Computed values

HSE run on Ca2Co3Zn [R-3m, #166] (remark: doubtful) finished: heat of formation = -0.09 eV per atom
PET-OMat-S (machine-learned potential) run on ordered Na2Se0.25S0.75 [Pm-3m, #221] finished: bulk elastic modulus = 23 GPa
PET-OMat-S+D3(BJ) (machine-learned potential) run on Cs2SnBr4I2 [I4/mmm, #139] finished: cell volume per atom = 39.0 A^3/atom
HSE run on Rb2CrF4 [I4/mmm, #139] finished: net magnetic moment μ = 0.57 μB/atom